Calculated properties

Task: estimate the DD-r²SCANH result for GaAl5PAs5 in P3m1, #156.
Answer: computed band gap 2.31 eV

Task: estimate the DD-r²SCANH result for Na2YSbSe4 in P2/m.
Answer: computed band gap 2.03 eV

Q: What does hybrid DFT (HSE06) give for CaZn2AlSi in I-4m2, #119?
A: The computed band gap is 0.00 eV.

Q: What does B1WC give for RbVOBr4 in C2, #5?
A: The computed band gap is 1.85 eV.

Task: estimate the HSE06@PBE result for calcite-type GaBO3 in R-3c.
Answer: computed band gap 6.04 eV

Q: What does hybrid DFT (HSE06) give for Hf2PbGeO8 in Cmm2 (on the lattice of Hf2SnGeO8)?
A: The computed band gap is 3.32 eV.

Task: estimate the OFR2 result for ordered InAs0.25P0.75 in Pm-3m, #221 (-2% uniaxial strain along [110]).
Answer: computed band gap 0.00 eV

Q: What does hybrid DFT (HSE06) give for ordered Ge0.4Sn0.6 in R3m, #160 (+1.5% biaxial strain in the (0001) plane)?
A: The computed band gap is 0.00 eV.

Task: estimate the hybrid DFT (HSE06) result for Ti6PdPt in Pm-3, #200.
Answer: computed band gap 0.00 eV

Task: estimate the hybrid DFT (HSE06) result for Pt2SnPb in P-6m2.
Answer: computed band gap 0.00 eV

Task: estimate the GW (G0W0@HSE06) result for rhombohedral KNbO3 in R3m, #160.
Answer: computed band gap 4.14 eV

Task: estimate the hybrid DFT (HSE06) result for CaZn5O6 in P31m, #157.
Answer: computed band gap 2.93 eV

Task: estimate the PBEsol0 result for Ni2GeO4 in Fd-3m (-2% biaxial strain in the (001) plane).
Answer: computed band gap 4.56 eV

Q: What does HSE12s give for SrCdAg5 in I-4m2, #119?
A: The computed band gap is 0.00 eV.

Task: estimate the DFT-PBEsol result for Al4AsS3 in I4/mmm, #139 (+1.2% uniaxial strain along [001]).
Answer: computed band gap 0.00 eV

In experiments on Bi2O3 (α, monoclinic, P21/c) at ambient pressure, the band gap is 2.8 eV.
Q: What does DD-RSH-CAM give for alpha-Bi2O3 in P21/c (at 15 GPa)?
A: The computed band gap is 3.11 eV.